First-principles data

Cu₅FeRh₆O₁₃ (space group P6̄m2), pair: Fe Rh / PET-OMATPES, in a cluster expansion on structures that the potential relaxed and DFT didn't / E_ord (MLIP-CE): 21 meV/atom